Computed values

* InGa5Se5S (#8), two-dimensional structure, 1-layer slab: PET-MAD-S 1.6+D3(BJ) (machine-learned potential) cleavage energy 0.30 J/m²
* NiAs-type TiSe (P63/mmc), Ir substituting for Ti, 1 in 18: r2SCAN+SOC (remark: doubtful: the cells may differ in a second way, such as a distortion that only some of them made, so their differences needn't come from the stated change) density of states within about 0.4 eV of the Fermi level 0.730 states/eV per atom
* Sr2LaRh4Sb3 (C222), Ni substituting for Rh (site 1 of 3), 1 in 12: HSE substitution energy 0.65 eV
* TaW5Mo (Fmm2), (100) surface, 7.9 Å film: HSE calculated band gap 0.00 eV
* Mo2Si3C5 (Imm2), (010) surface, 7.6 Å film: HSE calculated band gap 0.00 eV
* Ge7Si3 (#8): GFN1-xTB (tight binding) calculated widest gap near the Fermi level 0.289 eV, calculated gap between filled and empty levels 0.289 eV
* ScTaRuIr (#216), neutral Ru_Sc center, 32-atom supercell, referenced to the pure elements: OFR2 (remark: doubtful: it includes the strain energy of another functional's geometry) formation energy 1.64 eV
* RbLi2AcBi2 (#164): BEEF-vdW (remark: doubtful: it includes the strain energy of another functional's geometry) formation energy -0.66 eV per atom